Simulation summary

Hf5ZrCO2 [Cm]; SevenNet-0 (machine-learned potential); average volume per atom: 15.8 Å^3/atom
RbLiZnO2 [C2/m], Mg substituting for Zn, 1 in 6; GGA-PBEsol; theoretical widest DOS gap near the Fermi level E_F: 2.405 eV; theoretical energy of the lowest unoccupied state relative to the highest occupied state: 2.405 eV
monoclinic Hf4CoBi2 [C2/c, No. 15]; r²SCAN; unit-cell parameter a: 12.16 Å; b lattice parameter: 11.02 Å; cell length c: 5.154 Å
monoclinic Bi2Sb4Se4Te5 [Cm, No. 8], 2D form, 1 monolayer; HSE06+D3(BJ); theoretical energy gap: 0.86 eV
tetragonal NdSbTe [P4/nmm, No. 129], (001) face, 9.2 Å slab; r2SCAN+SOC; workfunction: 5.17 eV
Hf4GePN2 [P-6m2], (11-20) surface, 8.2 Å film; GGA-PBEsol; electronic density of states near the Fermi level (within about 0.2 eV): 0.474 states/eV per atom
monoclinic TeAsI [P21/m, No. 11]; rMS-RPBEl; conduction-band effective mass: 0.26 m0
cubic Sc4C3 [I-43d, No. 220]; GGA-PBEsol; shear modulus (VRH average): 75.35 GPa; Young's modulus E in the Hill approximation: 187.9 GPa; stiffness matrix element C11: 240.9 GPa; stiffness matrix element C12: 65.31 GPa; stiffness matrix element C44: 68.03 GPa; Poisson's ratio (Voigt–Reuss–Hill average): 0.247